Compound, System, Theory, Remark, Result
complexation of aqueous [RuF2(OH)2(H2O)2] by HF to form [RuF3(OH)(H2O)2] with loss of H2O, -, r2SCAN-D4/SMD//B3LYP-D4 with 12 explicit outer waters, "not checked against measurements, and ωB97M-V/SMD's mean absolute error on binding constants is 1.8 log units", decimal logarithm of the equilibrium constant K at 25 °C -1.4
aqueous conversion of [VO2(H2O)4]⁺ and C2H5NO2 into [VO(C2H5NO2)(OH)2(H2O)2]⁺ and H2O, "ligand, in any protonation state: glycinate", ωB97M-V/SMD//B3LYP-D4 with no outer waters, "not checked against measurements, and ωB97M-V/SMD's mean absolute error on binding constants is 8.1 log units", "decimal logarithm of the equilibrium constant K at 25 °C 5.4; standard free energy of reaction (ΔG°_r, 25 °C) -30.5 kJ mol⁻¹"
the aqueous equilibrium [Sn(OH)4(H2O)2] + H3PO4 ⇌ [Sn(H2PO4)(OH)3(H2O)2] + H2O, "ligand, in any protonation state: phosphate", PBE0-D3(BJ)/SMD//B3LYP-D4 with no outer waters, "not checked against measurements, and ωB97M-V/SMD's mean absolute error on binding constants is 8.1 log units", decimal logarithm of the equilibrium constant K at 25 °C 7.9
"substitution step from [SiO(OH)3]⁻ to [Si(C3H2O4)(OH)3]⁻ in water (C3H4O4 consumed, H2O released)", "ligand, in any protonation state: malonate", PBE0-D3(BJ)/SMD//B3LYP-D4 with 12 explicit outer waters, "not checked against measurements, and ωB97M-V/SMD's mean absolute error on binding constants is 1.8 log units", decimal logarithm of the equilibrium constant K at 25 °C 0.9
aqueous-phase ligand substitution step [GeF(OH)5]²⁻ + HF ⇄ [GeF2(OH)4]²⁻ + H2O, -, PBE0-D3(BJ)/SMD//B3LYP-D4 with no outer waters, "not checked against measurements, and ωB97M-V/SMD's mean absolute error on binding constants is 8.1 log units", decimal logarithm of the equilibrium constant K at 25 °C 10.8
aqueous-phase ligand substitution step [WO4]²⁻ + H2O2 ⇄ [WO3(O2)]²⁻ + H2O, "ligand, in any protonation state: peroxide", LC-ωPBE-D3(BJ)/SMD//B3LYP-D4 with no outer waters, "not checked against measurements, and ωB97M-V/SMD's mean absolute error on binding constants is 8.1 log units", decimal logarithm of the equilibrium constant K at 25 °C 2.4
"substitution step from [SiO(OH)3]⁻ to [Si(C6H4O2)(OH)3]⁻ in water (C6H6O2 consumed, H2O released)", "ligand, in any protonation state: catecholate", ωB97M-V/C-PCM//B3LYP-D4 with no outer waters, "not checked against measurements, and ωB97M-V/SMD's mean absolute error on binding constants is 8.1 log units", decimal logarithm of the equilibrium constant K at 25 °C 8.4
complexation of aqueous [WO2F(OH)(H2O)2] by HF to form [WO2F2(H2O)2] with loss of H2O, -, r2SCAN-D4/SMD//B3LYP-D4 with no outer waters, "not checked against measurements, and ωB97M-V/SMD's mean absolute error on binding constants is 8.1 log units", decimal logarithm of the equilibrium constant K at 25 °C 5.7
uptake of one C6H8O7 molecule by [WO2(OH)2(H2O)2](aq) to produce [WO(C6H6O7)(OH)2](aq) with loss of 3 H2O, "ligand, in any protonation state: citrate", ωB97M-V/SMD//B3LYP-D4 with no outer waters, "not checked against measurements, and ωB97M-V/SMD's mean absolute error on binding constants is 8.1 log units", "decimal logarithm of the equilibrium constant K at 25 °C 7.7; standard free energy of reaction (ΔG°_r, 25 °C) -44.1 kJ mol⁻¹"
the aqueous equilibrium [Ge(OH)5]⁻ + C2H2O4 ⇌ [Ge(C2O4)(OH)3(H2O)]⁻ + H2O, "ligand, in any protonation state: oxalate", r2SCAN-D4/SMD//B3LYP-D4 with no outer waters, "not checked against measurements, and ωB97M-V/SMD's mean absolute error on binding constants is 8.1 log units", decimal logarithm of the equilibrium constant K at 25 °C 12.5
the aqueous equilibrium [TeO(OH)5]⁻ + C2H2O4 ⇌ [TeO(C2O4)(OH)3]⁻ + 2 H2O, "ligand, in any protonation state: oxalate", ωB97M-V/SMD//B3LYP-D4 with no outer waters, "not checked against measurements, and ωB97M-V/SMD's mean absolute error on binding constants is 8.1 log units", "decimal logarithm of the equilibrium constant K at 25 °C 6.1; standard free energy of reaction (ΔG°_r, 25 °C) -34.8 kJ mol⁻¹"
the aqueous equilibrium [Ge(OH)6]²⁻ + C6H6O2 ⇌ [Ge(C6H4O2)(OH)4]²⁻ + 2 H2O, "ligand, in any protonation state: catecholate", PBE0-D3(BJ)/SMD//B3LYP-D4 with no outer waters, "not checked against measurements, and ωB97M-V/SMD's mean absolute error on binding constants is 8.1 log units", decimal logarithm of the equilibrium constant K at 25 °C 13.7